Simulation summary

Compound, Case, Functional, Remark, Result
α-cristobalite SiO2(101) with 4.9 Si-H per nm², "reaction HfCp(NMe2)3 → Hf(C5H5)(NMe2)2* + NMe2* (opening one of the surface's Si-O bonds; HfCp(NMe2)3 = (cyclopentadienyl)tris(dimethylamido)hafnium), 1.63 nm² cell, gas at 10 Pa", transition-state theory on optB88-vdW//r²SCAN+rVV10, r2SCAN+rVV10 missed its lab check on sticking probabilities; a lower path may exist; with estimated vibrations, "log10(net TOF / s⁻¹) at 150 °C, without competing reactions -29.1; log10(net TOF / s⁻¹) at 250 °C, without competing reactions -24.4; log10(net TOF / s⁻¹) at 350 °C, without competing reactions -21.2; log10(net TOF / s⁻¹) at 450 °C, without competing reactions -18.8"
"TiN (100), bare", "MoOCl4 adsorbed on a full inhibitor layer of 3-hexyne (bound by hexyne → C6H9* + ½ H2; 2.8 per nm²), less one molecule per cell,, 1.78 nm² cell", transition-state theory on rev-vdW-DF2//r²SCAN+rVV10, not checked against measurements; its electronic state is in doubt; with estimated vibrations, activation energy of non-dissociative desorption at 400 °C (Arrhenius) 4.29 eV; base-10 logarithm of the rate constant for desorption of the intact molecule in s⁻¹ at 250 °C -22.4; base-10 logarithm of the rate constant for desorption of the intact molecule in s⁻¹ at 400 °C -13.2; base-10 logarithm of the rate constant for desorption of the intact molecule in s⁻¹ at 550 °C -7.4